compound & symmetry & theory & result \\
\hline
Sc3PtGaAl2Ge2 & Amm2 & r2SCAN meta-GGA & intensity reflection coefficient at 450 nm 50 %; intensity reflection coefficient at 550 nm 52 %; intensity reflection coefficient at 633 nm 49 %; intensity reflection coefficient at 650 nm 49 % \\
Cu2InAlS4 & I-42m & r2SCAN meta-GGA & average Cu Bader charge 0.52 e; average In Bader charge 1.34 e; average Al Bader charge 2.33 e; average S Bader charge -1.18 e \\